{"formula": "a-InZnO (In:Zn = 1:3)", "case": "In atom (bonded to 5 O; 2.40 Å from the defect) at an O vacancy (charge +2; the missing O was bonded to 3 In and 1 Zn; nearest metals In at 2.0 Å, Zn at 2.3 Å, In at 2.4 Å, In at 2.7 Å and In at 3.5 Å)", "xc": "LAK on r²SCAN geometries", "remark": "such values missed their lab check, which had only other elements; a learned potential made the glass; includes a lasting rearrangement of the glass", "QCC C_Q for In-115 [MHz]": 255}
{"formula": "a-InZnO (In:Zn = 2:1)", "case": "In atom (neighbours O at 2.04, 2.12, 2.14 and 2.36 Å; H at 1.81 Å; nearest metal In at 3.09 Å; 1.81 Å from the defect) at an O vacancy holding one H (charge +1; as H on metal; the missing O was bonded to 3 In; nearest metals In at 2.0 Å, In at 2.3 Å, In at 2.4 Å, In at 3.1 Å and In at 3.2 Å)", "xc": "LAK on r²SCAN geometries", "remark": "such values missed their lab check, which had only other elements; a learned potential made the glass; the structure isn't a minimum in HSE06", "QCC C_Q for In-115 [MHz]": -179, "quadrupolar asymmetry parameter η_Q": 0.61}
{"formula": "amorphous oxide with a metal composition of In:Ga:Zn = 2:3:1", "case": "In atom (bonded to 6 O at 2.16 to 2.34 Å), undefected host, quenched structure no. 3", "xc": "LAK on r²SCAN geometries", "remark": "such values missed their lab check, which had only other elements; a learned potential made the glass", "QCC C_Q for In-115 [MHz]": 98}
{"formula": "amorphous In-Ga-Zn oxide (In:Ga:Zn = 2:1:3)", "case": "In atom (with a share of the trapped electrons; neighbours O at 2.12, 2.18 and 2.23 Å; nearest metal In at 3.05 Å; 3.04 Å from the defect) at an O vacancy holding one H (charge -1; as H on metal; the missing O was bonded to 2 In and 2 Zn; nearest metals Zn at 1.8 Å, Zn at 1.9 Å, In at 2.4 Å, In at 3.1 Å and Zn at 3.5 Å)", "xc": "r²SCAN", "remark": "such values missed their lab check, which had only other elements; a learned potential made the glass; the structure isn't a minimum in HSE06; it may ionize in a larger cell; metals trap two of the electrons, and in HSE06 such forms are almost never as stable as charge +1", "QCC C_Q for In-115 [MHz]": 323, "quadrupolar asymmetry parameter η_Q": 0.34}
{"formula": "amorphous oxide with a metal composition of In:Ga:Zn = 3:2:1", "case": "In atom (bonded to 5 O; 3.69 Å from the defect) at an O vacancy holding two H (charge +2; as one H on metal and a hydroxyl; the missing O was bonded to 3 In and 1 Ga; nearest metals In at 2.1 Å, In at 2.2 Å, Ga at 2.4 Å, In at 2.4 Å and Ga at 3.7 Å)", "xc": "r²SCAN", "remark": "such values missed their lab check, which had only other elements; a learned potential made the glass", "QCC C_Q for In-115 [MHz]": 314, "quadrupolar asymmetry parameter η_Q": 0.36}
{"formula": "a-InGaO (In:Ga = 1:2)", "case": "In atom (bonded to 5 O at 2.02 to 2.28 Å), undefected host, quenched structure no. 6", "xc": "LAK on r²SCAN geometries", "remark": "such values missed their lab check, which had only other elements; a learned potential made the glass", "QCC C_Q for In-115 [MHz]": 340}
{"formula": "amorphous oxide with a metal composition of In:Ga:Zn = 5:1:3", "case": "In atom (bonded to 5 O; to 4 O without the defect; 3.59 Å from the defect) at an O vacancy with one H 3.0 Å away (charge -1; as H on metal; the missing O was bonded to 1 Ga and 2 Zn; the metals nearest to the vacant site are Ga at 1.6 Å, Zn at 1.7 Å, Zn at 2.0 Å, Zn at 3.0 Å and Zn at 3.2 Å)", "xc": "HSE06 on r²SCAN geometries", "remark": "such values missed their lab check, which had only other elements; a learned potential made the glass; it may ionize in a larger cell; metals trap two of the electrons, and in HSE06 such forms are almost never as stable as charge +1; the sign means little, as η is near 1", "QCC C_Q for In-115 [MHz]": 286}
{"formula": "a-InZnO (In:Zn = 1:2)", "case": "In atom (bonded to 5 O; to 6 O without the defect; 2.75 Å from the defect) at an O vacancy holding two H (charge 0; as two H on metals; the missing O was bonded to 2 In and 2 Zn; nearest metals In at 2.1 Å, Zn at 2.2 Å, Zn at 2.4 Å, In at 2.8 Å and Zn at 3.0 Å)", "xc": "r²SCAN", "remark": "such values missed their lab check, which had only other elements; a learned potential made the glass; includes a lasting rearrangement of the glass", "QCC C_Q for In-115 [MHz]": 186, "quadrupolar asymmetry parameter η_Q": 0.53}